Calculated properties

crystal; symmetry; system; functional; remark; result
W2S5O; C2/m; -; PET-MAD-S 1.6 (machine-learned potential); doubtful: it relaxed to a cell whose proportions differ from the given one's by over 8%; "polycrystalline shear wave velocity 2.350 km s⁻¹; Debye temperature ΘD from the average sound velocity 263.7 K"
I2NaO6Rb; Pm; -; PBEsol; -; "softest optical mode frequency at q = 0 (negative if unstable) -50.23 cm-1; ⟨ε∞⟩ 3.902; directionally averaged long-wavelength refractive index 1.975"
RuTa5; Cmmm; -; BEEF-vdW; -; formation energy per atom -0.17 eV atom⁻¹
PtTe5; Cmmm; under 1.5 GPa; r²SCAN+rVV10; -; "lattice constant a 3.989 Å; lattice parameter b 14.37 Å; c 5.963 Å; density 8.095 g cm⁻³; mean nearest-neighbour distance 2.840 Å; min. Te–1NN distance 2.680 Å"
Nb2TiSiC4; P3m1; +0.8% uniaxial strain along [11-20]; PBEsol; -; volume per atom 12.7 Å³/atom
Be4Cd3S6Se; R3m; -; r2SCAN; -; conduction-band effective mass 0.27 m₀
FeIr7; Fm-3m; under 15 GPa; SevenNet-l3i5 (machine-learned potential); "not the ground state; without LO-TO splitting"; highest optical phonon frequency at Γ 211 cm-1
CuInZn; F-43m; -; PBEsol; -; "C44 26.52 GPa; isotropically averaged Drude plasma energy 9.074 eV; ⟨ρλ⟩ (orientational average) 7.862 10⁻¹⁶ Ω m²; ν (Hill average) 0.361; polycrystalline longitudinal sound velocity 3.905 km s⁻¹; polycrystalline shear wave velocity 1.820 km s⁻¹"
Al3Mo2; C2/m; -; PBEsol+DMFT; -; "max. long-lived d moment (PM state) 0.153 Bohr magnetons; largest instantaneous d-shell magnetic moment 1.748 Bohr magnetons; quasiparticle mass enhancement factor m*/mb 1.129"
CuGa4InS8; P-42m; -; PBEsol; doubtful; static relative permittivity 10.8
Be2Hg2STe3; Pmm2; ε_biax = -3% in the (001) plane; r2SCAN; -; "strain energy 11.03 meV per atom; average in-plane stress (tensile positive) -2.332 GPa"
Cu3Ni4; R3; same cell size and shape as Pt4Cu3; r2SCAN; -; "DOS within ~0.2 eV of EF 0.938 states/eV per atom; spin polarization near the Fermi level -62.21 %; largest local spin magnetic moment μ_spin 0.725 Bohr magnetons"
Zn6SeSTe4; I222; -2.4% biaxial strain in the (010) plane; HSE06; -; softest optical mode frequency at q = 0 (negative if unstable) 48.57 cm-1
1T-Li2NiO2; -; -; EV93; -; largest local spin magnetic moment μ_spin 1.566 Bohr magnetons
LuCoPO; P4/nmm; -; LDA; -; net spin moment 0.11 μB per atom
IrSi2; Pnnm; -; LDA; -; DOS within ~0.2 eV of EF 0.335 states/eV per atom